DFT results

[DFT-HSE06] vanadium incorporated in place of zirconium in a single 1T-ZrSe2 layer in vacuum (remark: depends on the cell's size; the carrier is lower when delocalised; such values missed their lab check): E(2+/0) - E_VBM = -0.25 eV, E_CBM - E(2+/0) = 1.46 eV, CTL (+2/0) w.r.t. vacuum = -6.43 eV
[DFT-HSE06] IGZO (P2/m, #10), Li on the Zn site adjacent to a F interstitial defect (Li_Zn–F_i), no cation disorder, net spin moment 3 μB in charge state +1 and 2 μB in charge state 0, charge state 0 being a metastable configuration (remark: the same atoms are lower as another defect): E(+/0) - E_VBM = 0.30 eV, E_CBM - E(+/0) = 2.72 eV
[rev-vdW-DF2] Hf_Pt in free-standing monolayer 1T-PtSe2 (remark: such values missed their lab check): E(+/0) - E_VBM = -0.17 eV, E_CBM - E(+/0) = 1.48 eV, CTL (+1/0) w.r.t. vacuum = -6.04 eV
[DFT-HSE06] 4H-silicon carbide, Ti on the Si site adjacent to a N interstitial defect (Ti_Si–N_i), ground-state configuration in each charge state (remark: not checked against measurements): E(0/-) - E_VBM = 1.43 eV, ∂(ε(0/-1) − E_VBM)/∂P = 12 meV/GPa, d(EC − ET)/dp, 0/-1 level = -10 meV/GPa
[HISS] alpha-quartz GeO2 (P3121), Hf on Ge's site, net spin 1 μB at charge +1 and 0 μB at charge 0 (remark: this method missed its lab check): E(+/0) - E_VBM = 0.81 eV, E_CBM - E(+/0) = 6.10 eV
[DD-r2SCAN] monoclinic zirconium oxide (P2_1/c, #14), Bi on the Zr site (Bi_Zr), spin magnetic moments of 1 and 0 μB in charge states 0 and -1, respectively (remark: one charge is never the lowest (negative U)): E(0/-) - E_VBM = 2.23 eV, E_CBM - E(0/-) = 3.78 eV
[DFT-HSE06] HZO (Pc, #7), F on the O site adjacent to Ta on the Hf site (F_O–Ta_Hf), atomically ordered alloy, global-minimum geometry for each charge state q (remark: the pair may not be bound; its two charges lie on unlike sites or axes; not checked against measurements): E(+/2-) - E_VBM = 4.92 eV, ∂(ε(+1/-2) − E_VBM)/∂P = 9 meV/GPa, d(EC − ET)/dp, +1/-2 level = 1 meV/GPa
[DD-r2SCAN] wurtzite aluminum nitride (P6_3mc, #186), Ge on the Al site adjacent to a vacancy on the N sublattice (Ge_Al–V_N), spin magnetic moments of 0 and 1 μB in charge states -2 and -3, respectively: E(2-/3-) - E_VBM = 5.17 eV, E_CBM - E(2-/3-) = 1.48 eV